Within PBEsol, at 300 K with vibrations, Zr₅Sc (P-62m) is found to have a volume at 300 K with vibrations by PBEsol of 22.65 Å³ per atom. KCuThTe3 (Cmcm) was studied in hybrid DFT (HSE06), where its calculated band gap equals 1.69 eV. When TiO2 (Pbcn) is measured, the density is 4350 kg/m³ (α-PbO2 type, orthorhombic, theoretical (X-ray) density). When TiO2 (phase not stated) is measured, the cohesive energy is 6.45 eV per atom (heats of formation). Within r2SCAN+rVV10, columbite titanium(IV) oxide is found to have a density of 4.35 g/cm³ and a cohesive energy of 6.92 eV/atom. Within DFT (PBEsol), BaPt2Bi2 (I4/mmm) is found to have a density of 11.69 g/cm³ and a states at Fermi level of 0.45 per eV per atom.